Calculated properties

Crystal	Symmetry	Case	Theory	Remark	Result
tetragonal Au4Pd3	I4/mmm	-	PBEsol	doubtful	electronic density of states near the Fermi level (within about 0.2 eV) 0.650 states/eV per atom
tetragonal Ti4VIr3	I4/mmm	-	HISS	-	electronic density of states near the Fermi level (within about 0.2 eV) 0.158 states/eV per atom
Rb2BaPtO4	I-4m2	-	OFR2	-	electronic density of states near the Fermi level (within about 0.2 eV) 1.396 states/eV per atom
Ni4Zn3Al	I4/mmm	at 2.5 GPa	PBEsol	-	electronic density of states near the Fermi level (within about 0.2 eV) 0.351 states/eV per atom
BaAl2AgGe	I4mm	-	MS2	-	electronic density of states near the Fermi level (within about 0.2 eV) 0.255 states/eV per atom
orthorhombic V4C3O	Cmmm	-	r2SCAN+rVV10	-	electronic density of states near the Fermi level (within about 0.2 eV) 0.457 states/eV per atom
Ti3Fe2Ga	P4/mmm	-	PBEsol	-	electronic density of states near the Fermi level (within about 0.2 eV) 0.675 states/eV per atom; polycrystalline shear modulus in the Voigt-Reuss-Hill approximation 72.28 GPa; modulus of elasticity (Hill average) 190.1 GPa; elastic stiffness c11 303.2 GPa; elastic stiffness c12 82.18 GPa; elastic stiffness c13 145.3 GPa
orthorhombic Au2Pt	Immm	lattice fixed to that of Rh2Pt	HSE06	-	electronic density of states near the Fermi level (within about 0.2 eV) 0.253 states/eV per atom; average band velocity magnitude at EF 11.94 10⁵ m/s
tetragonal Sr2AuSb	P4/mmm	-	r2SCAN	-	electronic density of states near the Fermi level (within about 0.2 eV) 0.286 states/eV per atom; average band velocity magnitude at EF 6.584 10⁵ m/s; direction-averaged Drude plasma frequency 3.467 eV; ħω_p,c 5.391 eV; direction-averaged resistivity scaling figure of merit (ρ0λ) 29.47 10⁻¹⁶ Ω m²; basal-plane ρλ 80.51 10⁻¹⁶ Ω m²
hexagonal Ti2PtLiIn2	P-6m2	lattice fixed to that of Ti2PtPdIn2	BEEF-vdW	-	electronic density of states near the Fermi level (within about 0.2 eV) 0.869 states/eV per atom
tetragonal CoSn2	I4/mcm	uniaxial strain ∥ [110]: +3%	PBEsol	-	electronic density of states near the Fermi level (within about 0.2 eV) 0.495 states/eV per atom; elastic strain energy 8.949 meV/atom; uniaxial stress (tension positive) 5.275 GPa
orthorhombic NbRuN2	Pmc21	-	AM05	-	electronic density of states near the Fermi level (within about 0.2 eV) 0.392 states/eV per atom